interstitial H in amorphous In-Ga-Sn-Zn oxide (In:Ga:Sn:Zn = 2:1:1:2), mean over samples | r2SCAN (remark: a learned potential made the glass; not checked against measurements; the RPA puts such levels lower in energy) | depth of the (+1/-1) level below the conduction band edge with each charge state at its most stable site and only the hydride counted at -1 -1.24 eV
cubic Y2O3, yttrium-site germanium paired with yttrium-site germanium (Ge_{Y}–Ge_{Y}), ground-state structure at each charge state q | DD-r2SCAN (remark: not checked against measurements) | transition level (0/2−) above E_v 4.99 eV | pressure dependence of the (0/-2) level above E_V, d(E_T − E_V)/dP 46 meV/GPa | pressure coefficient of E_C − ε(0/-2) -17 meV/GPa
ordered In0.5Al0.5P in P-4m2, aluminum-site nickel (Ni_{Al}), Δμ_i = 0 for all elements, relative to the elemental phases | r2SCAN with HSE06 band edges (remark: not checked against measurements) | E_form (E_F at midgap) 1.96 eV | favoured charge state with the Fermi energy at the middle of the band gap -1 e
adsorbate-free Cu (111) facet, C atom (bonded to 3 H and C) of intact adsorbed RuCpEt(CO)2, coverage 1.14 × 10¹⁴ cm⁻² | RPBE ΔSCF on r2SCAN+rVV10 geometries (remark: not checked against measurements) | core-level C 1s binding-energy shift (relative to C bonded to 3 H and C in gaseous RuCpEt(CO)2, after adding the adsorbate-free surface's work function) -1.10 eV
hydroxylated anatase TiO2(001) surface (4.7 terminal OH/nm²), surface O atom (bonded to H and Ti, and to Al of the adsorbate; donating an H bond to O; 0.1 Å below the adsorbate-free surface's top heavy atom) beside the adsorbed product of the step O-H* + AlMe3 → O-AlMe2* + CH4, coverage 0.78 × 10¹⁴ cm⁻² | r2SCAN on r2SCAN+rVV10 geometries (remark: the real surface's full reconstruction is left out; the product may have lower forms) | Bader charge on O in the ground state -1.39 e | Bader charge on O in the core-hole state, including the charge of the hole -0.86 e
antimonselite (Sb2Se3), chromium in an interstitial position (Cr_{i}) | r2SCAN+rVV10 (remark: a lower state may be missing) | m_loc(Cr), q = -1, PAW-sphere projection 2.98 μ_B | m_loc(Cr), q = -3, PAW-sphere projection 3.04 μ_B
bare α-quartz SiO2(0001), closed by siloxane bridges, etch step (*O)3SiF + H2O(g) → (*O)2SiF(OH) + *OH (H2O breaking the Si-O back bond; once the site has reacted with 1 HF), 1.44 nm² cell | r2SCAN+rVV10 | length of the newly formed Si–O bond in the product 1.62 Å | length of the newly formed O–H bond in the product 0.97 Å
hydroxylated alpha-Al2O3 (0001) carrying 15.3 × 10¹⁴ bridging OH/cm², band of the Al-O stretch of OH bonded to two Al and Hf (mixed with the Al-O stretch of OH bonded to two Al; one mode per cell) at the reacting site after the step O-H* + O-Hf(OH)3* → (O)2Hf(OH)2* + H2O (earlier: HfCl4 binds at O-H and loses Cl as HCl, then H2O replaces the grafted group's Cl with OH, releasing HCl (three times)), in-plane cell area of 1.4 nm² | PBEsol (remark: not checked against measurements; the product may have lower forms; less sure, as it couples to atoms that were held; rough, from few k-points) | integrated IR absorption intensity per cell, summed over both in-plane polarisations 76 km/mol